First-principles data

formula, symmetry, case, theory, result
CsMg3ZnPAs2, Pmm2, -, r²SCAN, lattice parameter along the a axis 4.279 Å; length of lattice vector b 4.432 Å; unit cell dimension c 10.69 Å; crystal density 3.704 g/cm³; average distance from each atom to its closest neighbor 2.733 Å
Cs4Ca2Te3S, Cm, +3% shear strain between [001] and [010], PBEsol+D3, theoretical band-gap energy 2.1 eV